Simulation summary

## PtSTe in P3̄m1, neutral sulfur on the tellurium site, supercell of 24 atoms
r2SCAN+D3(BJ) results
N(E) within ~0.4 eV of E_F: 0.337 states/eV per atom

## δ′-Ti₂N, (100) face, 8.2 Å thick
DFT-PBEsol results
γ_surf: 2.09 J/m2

## Mo₂SSe₂Te in P3m1, arsenic at the tellurium position (site 2 of 2), 1 out of 6
r2SCAN+D3(BJ) results
ΔE_sub: 0.31 eV

## HfTi₂N₃ in P3̄m1, carbon at the nitrogen position (next to 6 Ti), 1 out of 12
DFT (LDA) results
remark: doubtful: it includes the strain energy of another functional's geometry
ΔE_sub: 2.53 eV

## Ga2Al3B3N8 in Pm
DFT-PBEsol results
calculated E_g: 3.51 eV

## BiSbTe3 in C2/m, sheet, 2 layers
PET-OMat-S+D3(BJ) (machine-learned potential) results
energy of cleavage: 0.41 J/m2

## In₂GaAs₃ in P3m1, (112̄0) face, 8.4 Å thick
DFT-PBEsol results
γ_surf: 0.53 J/m2

## HfTaTi₂O₈ in Cmm2
DFT (r2SCAN) results
magnetization M: 0.08 μB/atom

## SnF₄ in I4/mmm, indium at the tin position, 1 out of 5
DFT (LDA) results
total spin magnetic moment of the cell: 1 μ_B
largest atomic spin magnetic moment: 0.249 μ_B

## TaNbC₂ in P3̄m1, (101̄0) face, 10.8 Å thick
r2SCAN+SOC results
remark: doubtful: it includes the strain energy of another functional's geometry
γ_surf: 2.16 J/m2

## inverse spinel MgGa2O4 in Imma
DFT (r2SCAN) results
lattice parameter a: 5.814 Å
b: 5.898 Å
c: 8.241 Å

## BaGaO₂F in P4/mmm
r2SCAN+rVV10 results
volume per atom: 12.8 A^3/atom

## CaBr₂, (001) film, approximately 11 Å thick
DFT-PBE results
conduction band minimum below the vacuum level: 2.18 eV

## wurtzite BeO, (112̄0) face, 10.8 Å thick
PBE0@PBE results
calculated minimum direct band gap: 8.366 eV
experiment: bulk BeO (P63mc): band gap = 10.6 eV

## SnSi2Ge3 in Cmc21
GFN1-xTB (tight binding) results
volume per atom: 24.4 A^3/atom

## Cs₄Te₅Se in Cm
DFT-PBE results
conduction-band effective mass: 0.44 mₑ